| Compound | Case | Functional | TS distance between the Cu and N atoms that become bonded [Å] | TS bond distance H-O, shorter of the two bonds formed in the reaction [Å] | Distance between H and O at the transition state, the longer of two bonds the reaction forms [Å] | R(N-H) in the transition-state geometry, bond broken [Å] | R(O-H) in the transition-state geometry, bond broken [Å] | R(Cu-O) in the transition-state geometry, shorter of the two bonds broken [Å] |
|---|---|---|---|---|---|---|---|---|
| α-cristobalite SiO2(101) with 4.9 single Si-OH groups per nm² | reaction O-Cu(acac)* + N2H4 → O-Cu(NHNH2)* + Hacac (co-reactant's ligand exchange; following O-H* + Cu(acac)2 → O-Cu(acac)* + Hacac; the grafted Cu is bonded to one O of the surface), surface cell area 1.63 nm² | r2SCAN+rVV10 | 1.85 | 0.98 | 0.99 | 1.89 | 1.72 | 1.89 |